Simulation summary

compound & system & functional & remark & result \\
\hline
pristine surface of amorphous InGaZnO$_4$ & surface O atom (bonded to Ga, and to Si of the adsorbate; 0.3 Å above the adsorbate-free surface's top heavy atom) beside reacted SiH(NMe2)3 (split into C6H18N3Si (on O and Zn) and H (on Ga)), coverage 0.86 per nm² & r2SCAN ΔSCF on r2SCAN+rVV10 geometries & its lab check passed, but had no case like this; one small patch, and a learned potential made the glass; other products may be lower & O 1s core ionization energy (relative to the vacuum level of the surface with no adsorbate, calibrated using one experimental peak) 536.91 eV; O 1s BE shift from the substrate signal 0.87 eV; initial-state part of BE(O 1s) − BE(substrate O 1s) -0.10 eV; final-state relaxation term in BE(O 1s) − BE(substrate O 1s) 0.97 eV \\
hydroxylated (001) surface of monoclinic HfO$_2$ with 7.6 bridging OH groups per nm² & surface O atom (bonded to 2 Hf; accepting an H bond from O; 0.3 Å below the surface's top heavy atom; one of 4 alike) & r2SCAN ΔSCF on r2SCAN+rVV10 geometries & its lab check passed, but had no case like this & O 1s XPS binding energy on the vacuum scale with single-line experimental calibration 534.67 eV; O 1s BE shift from the substrate signal -0.63 eV; initial-state part of BE(O 1s) − BE(substrate O 1s) -0.76 eV; final-state relaxation term in BE(O 1s) − BE(substrate O 1s) 0.13 eV \\
bare α-Al2O3(0001) & O atom (bonded to 2 H, and to Al of the surface) of intact adsorbed H2O, coverage 0.73 per nm² & r2SCAN ΔSCF on r2SCAN+rVV10 geometries & - & O 1s core ionization energy (relative to the vacuum level of the surface with no adsorbate, calibrated using one experimental peak) 541.04 eV; O 1s BE shift from the substrate signal 5.70 eV; initial-state part of BE(O 1s) − BE(substrate O 1s) 3.88 eV; final-state relaxation term in BE(O 1s) − BE(substrate O 1s) 1.82 eV \\
silanol-terminated α-quartz SiO$_2$(0001) slab (geminal SiOH: 9.7 nm⁻²) & surface O atom (bonded to H and Si, and to Mo of the adsorbate; donating an H bond to O; 0.2 Å above the adsorbate-free surface's top heavy atom) beside intact adsorbed MoOCl4, coverage 0.70 per nm² & r2SCAN ΔSCF on r2SCAN+rVV10 geometries & its lab check passed, but had no case like this & O 1s core ionization energy (relative to the vacuum level of the surface with no adsorbate, calibrated using one experimental peak) 538.68 eV; O 1s BE shift from the substrate signal 0.67 eV; initial-state part of BE(O 1s) − BE(substrate O 1s) 0.63 eV; final-state relaxation term in BE(O 1s) − BE(substrate O 1s) 0.04 eV \\
Pt(111) (clean surface) & O atom (in ClMoO2; bonded to Mo, and to Pt of the surface) of the adsorbed product of the step MoO2Cl2 → MoO2Cl* + Cl*, coverage 0.94 per nm² & RPBE ΔSCF on r2SCAN+rVV10 geometries & its lab check passed, but had no case like this; the program warned about the relaxation's electronic state; the product may have lower forms & O 1s core-level binding energy relative to E$_F$ (calibrated against one experimental peak) 529.84 eV \\
Si(111), with one H on each top Si atom & O atom (in H2O4Ru; bonded to H and Ru, and to Si of the surface; one of 2 alike) of reacted RuO4 (split into Ru (on Si), 2 × OH (with H from the slab, on Si) and 2 × O (on Si)), coverage 0.87 per nm² & r2SCAN ΔSCF on r2SCAN+rVV10 geometries & its lab check passed, but had no case like this; other products may be lower & O 1s core ionization energy (relative to the vacuum level of the surface with no adsorbate, calibrated using one experimental peak) 537.52 eV \\